First-principles data

crystal, space group, theory, result, experiment
Bi2Pd2Sr, P2_1/m, r2SCAN+rVV10, volume 25 Å³ per atom, -
L12 AlFe3, -, r²SCAN, density 6.68 g/cm³; cohesive energy 4.57 eV/atom; states at Fermi level 0.38 per eV per atom, AlFe3 (Fm-3m): density 6.72 g/cm³